Simulation summary

Calculations on dissolved Ir in TaN [P-62m] (rich limits set by the pure elements or spontaneous vacancies, ignoring other compounds) with r2SCAN (remark: this method missed its lab check; may not be converged with the cell's size; this route is in doubt) yield an equilibrium activation energy of diffusion by Ta vacancies, from its most stable site (Ta-rich) of 6.22 eV and an equilibrium activation energy of diffusion by Ta vacancies, from its most stable site (N-rich) of 3.52 eV.